First-principles data

clean Ru(0001), reaction phenol → OPh* + H* (by O-H scission), supercell area of 1.01 nm² / rev-vdW-DF2//r2SCAN+rVV10 (remark: not checked against measurements) / E(adsorbed products) − E(separated reactants), with the surface annealed: -3.23 eV
TiN(111), with a full layer of O in the places of the next N, and H on one O in three, reaction O-H* + HfCpCl3 → O-HfCl3* + CpH (HfCpCl3 = trichloro(cyclopentadienyl)hafnium), 0.93 nm² cell / RPBE//r2SCAN+rVV10 (remark: not checked against measurements) / ΔE$_{r}$ for forming the adsorbed products from the non-interacting reactants: -0.06 eV / E(separated products) − E(separated reactants): -0.29 eV / ΔE$_{des}$ (gaseous product): -0.23 eV
elementary step CH$_{3}$CC* + O* → CH$_{2}$CC* + OH* on Ni(111) / r2SCAN+rVV10//rev-vdW-DF2 (remark: not checked against measurements) / reaction energy with each species adsorbed separately: 0.16 eV
the reaction AlH(CH3)2* + NiCl2* → AlH(CH3)2Cl* + NiCl* on Al/Ni-terminated NiAl(110) / optB88-vdW//rev-vdW-DF2 (remark: this method puts whole depositions too far uphill) / reaction energy with each species adsorbed separately: 0.36 eV
surface reaction RhCl3* + AlI2* ⟶ AlClI2* + RhCl2* on the Al/Rh-terminated RhAl(110) slab / rev-vdW-DF2 (remark: this method puts whole depositions too far uphill; a pose with a barely broken bond is lower) / reaction energy with each species adsorbed separately: -0.97 eV
bare Cu(111), reaction C4H10N* → C4H9* + HN* at a full inhibitor layer of butylamine (bound by BuNH2 → C4H10N* + ½ H2; 6.1 per nm²), 1.48 nm² cell / rev-vdW-DF2//r2SCAN+rVV10 (remark: r2SCAN+rVV10 missed its lab check on layers' densities and losses; the products may lie far above their lowest places) / reaction energy excluding product desorption: 1.61 eV
bond scission of adsorbed CH$_{3}$C(CH)(CH$_{3}$)NH$_{2}$ that gives CH$_{3}$C(C)(CH$_{3}$)NH$_{2}$* and H* on iridium (111) / RPBE//rev-vdW-DF2 (remark: not checked against measurements) / reaction energy with each species adsorbed separately: -0.10 eV
β-Si$_{3}$N$_{4}$(0001) with surface group densities of 6.0 nm⁻² for NH$_{2}$ and 6.0 nm⁻² for NH, etch step (*N)HfF3 + HF(g) → *NH + HfF4(g) (HF breaking the last Hf-N back bond; once the site has reacted with 2 HF; Hf in place of the reacting Si atom; the site also has a dative bond to *NH2), in-plane cell area of 1.50 nm² / HSE06-D3(BJ)//r2SCAN+rVV10 (remark: not checked against measurements) / net energy change from isolated reactants to isolated products: 0.67 eV
reaction Mo(OH)* → Mo* + OH* on Si-terminated hexagonal MoSi2(10-11) / optB88-vdW//rev-vdW-DF2 (remark: this method puts whole depositions too far uphill) / reaction energy with each species adsorbed separately: 0.27 eV
the reaction CH2N* → CH2* + N* on Si-terminated Mo5Si3(110) / rev-vdW-DF2 (remark: not checked against measurements) / reaction energy with each species adsorbed separately: -0.12 eV
Si(001)-(2×1) with all other surface sites capped by H, reaction CH3* + H* → CH4(g) (recombinative desorption) at the two atoms of one dimer (Ge-CH3 and Ge-H), surface supercell of 2.36 nm² / rev-vdW-DF2//r2SCAN+rVV10 (remark: not checked against measurements) / energy of reaction to the separated products: 0.87 eV / surface reaction energy excluding product desorption: 0.70 eV / desorption energy of the volatile product: 0.17 eV
α-cristobalite SiO$_{2}$(101) slab with 4.9 single Si–OH groups per square nanometer of surface, reaction O-Si(OEt)3* + H → O-Si(OEt)2(OCHMe)* + H2 (hydrogen abstraction by a radical; following O-H* + Si(OEt)4 → O-Si(OEt)3* + EtOH; the grafted Si is bonded to one O of the surface), simulation cell of area 1.63 nm² / HSE06-D3(BJ)//r2SCAN+rVV10 with a ωB97M-V cluster correction (remark: not checked against measurements) / net energy change from isolated reactants to isolated products: -0.19 eV / energy change on going from infinitely separated reactants to surface-bound products, before any desorb: -0.24 eV / energy of desorption of the volatile reaction product: 0.05 eV